1. C52H46O4 (space group P-1): r2SCAN+rVV10 (remark: doubtful: the cell isn't fully relaxed) hole effective mass (harmonic mean over directions) 2.255 m0
2. InGa5P2As4 (space group P3m1): MACE-MPA-0 (machine-learned potential) Hill shear modulus 32.32 GPa, Hill-averaged Young's modulus 83.37 GPa, C11 108.6 GPa, C12 47.81 GPa, C13 34.55 GPa, C33 145.8 GPa
3. CH8N4O4Te (space group P-1), -1% biaxial strain in the (100) plane: r2SCAN+D3(BJ) calculated smallest direct gap 3.424 eV
4. Pt3Ni4Ge4 (space group P3m1): PBEsol mean atomic volume 13.9 Å3/atom
5. Ba2CaAs2 (space group Ibam): r2SCAN average electron effective mass 0.35 m0
6. Li2HgSiSe4 (space group I-42m): r2SCAN0 calculated E_g 3.11 eV
7. SbGaS2Se (space group Cm): r2SCAN (remark: doubtful) hole effective mass (harmonic mean over directions) 0.874 m0
8. Nb3MoC2N2 (space group P3m1): LDA optical reflectivity at a wavelength of 589 nm 49.20 %, refractive index n (λ = 589 nm) 4.304, optical extinction coefficient at a wavelength of 589 nm 2.399, refractive index n (λ = 193 nm) 2.136, optical extinction coefficient at a wavelength of 193 nm 2.471
9. HfNiGe2 (space group Pmn21), +3% biaxial strain in the (100) plane: r2SCAN a 3.804 angstrom, b-axis length 6.251 angstrom, cell parameter along the c axis 5.602 angstrom, crystallographic density D_x 9.536 g/cm3, ⟨d_NN⟩ 2.461 angstrom, minimum distance from Ge to its nearest neighbors 2.361 angstrom
10. TiAlN2 (space group Cm): PBEsol formation energy -1.47 eV atom⁻¹
11. Ga4Al4AsPSb6 (space group Cm), at 3 GPa: MS-PBEl D(E) averaged from about 0.4 eV below to about 0.4 eV above E_F 0.043 states/eV per atom
12. SrMnTeO6 (space group P312): PBEsol B_0 106 GPa
13. SnSiO4 (space group P4122): r2SCAN relative energy vs. F-43m ordering 31.18 meV atom⁻¹
14. RbNaAg2Te2 (space group P-3m1): PET-MAD-S 1.6 (machine-learned potential) lowest optical-branch frequency at the BZ center (negative for an imaginary mode) 34.97 1/cm
15. LaLiCdAs2 (space group P3m1), -0.75% biaxial strain in the (0001) plane: SCAN hole effective mass (harmonic mean over directions) 0.251 m0
16. Cr2NiAu (space group P4/mmm), +2.4% uniaxial strain along [110]: PBEsol mean atomic volume 13.0 Å3/atom